Task: estimate the PBEsol result for cubic calcium indium nitride (Ca3InN) (Pm-3m) (remark: doubtful: two programs disagree under PBEsol).
Answer: room-temperature resistivity 31.0 μΩ-cm

Q: What does HSE06 give for rhombohedral RbBiOTe (R3m)?
A: The calculated band gap E_g is 1.73 eV.

Q: What does optB88-vdW give for orthorhombic Ag2CdVS2Te2 (Fmm2)?
A: The calculated band gap E_g is 0.00 eV.

Task: estimate the PET-OMAD-S (machine-learned potential) result for tetragonal beryllium silver tin sulfide (BeAg2SnS4) (I-42m).
Answer: formation energy from the elements -0.43 eV per atom